Calculated properties

rhombohedral LaAlO3 by PBEsol -> mean electron mass 0.79 m_e
2H-WTe2 (space group P63/mmc) by rev-vdW-DF2 -> bulk modulus 41 GPa